DFT results

optB88-vdW//rev-vdW-DF2 gives CH2C(C)CH adsorbed on Al/Cu-terminated η2-CuAl(001) (axes b < c < a) (remark: the same calculation in rev-vdW-DF2 missed its lab check) a formation energy (against CH4(g) and H2(g)) of 5.45 eV.